First-principles data

formula; space group; system; theory; remark; result
polar orthorhombic HfO2; Pca21; Si_Hf, q = +1, S = 1/2, approximately C1 symmetry; PBEsol on HSE06 geometries; the electron may be partly the host's own; "total net spin on hafnium atoms -0.01 electrons; total net spin on oxygen atoms 1.02 electrons; total net spin on silicon atoms -0.01 electrons"
amorphous In-Ga oxide (In:Ga = 1:5); -; "Ga atom (neighbours O at 1.87, 1.88, 1.91, 1.91 and 2.09 Å; nearest metal Ga at 2.86 Å; 4.74 Å from the defect) at an O vacancy holding one H (charge 0; as H on metal; the missing O was bonded to 3 Ga; nearest metals Ga at 1.9 Å, Ga at 1.9 Å, Ga at 2.0 Å, Ga at 3.1 Å and Ga at 3.6 Å)"; LAK on r²SCAN geometries; "a learned potential made the glass; this form is never the stable one in HSE06"; "site-projected s spin magnetisation (PAW sphere) 0.004 electrons; p spin population ρ_p inside the atom's PAW sphere 0.001 electrons; local d spin magnetization in the PAW sphere 0.001 electrons"
fully oxygen-covered TiN(111), with the O adatoms extending the N sublattice and a third of them carrying H; -; "N atom (in C8H27MoN4; bonded to 2 C and Mo) of reacted Mo(NMe2)4 (turned into C8H27MoN4 (with H3 from the slab, on O)), adsorption density 1.08 nm⁻²"; r²SCAN ΔSCF on r²SCAN+rVV10 geometries; "not checked against measurements; an idealized termination; other products may be lower"; initial-state part of the N 1s shift (relative to N bonded to 2 C and Mo in gaseous Mo(NMe2)4, after adding the adsorbate-free surface's work function) 1.13 eV
(001) silicon with Al2O3 over an interlayer of SiO2; -; "Si atom (bonded to 4 O at 1.60 to 1.66 Å; 2.4 Å into the amorphous SiO2 from the SiO2/Al2O3 interface nearest the channel's upper face) in a stack"; HSE06 ΔSCF; "atoms' shifts narrowly missed their lab check; one small model of the interface; the frozen core made Si's shifts 12% too large in test molecules; includes this model's interface dipole"; core-level shift (CLS) of Si 2p from its mean binding energy at interior sites of the silicon layer 3.59 eV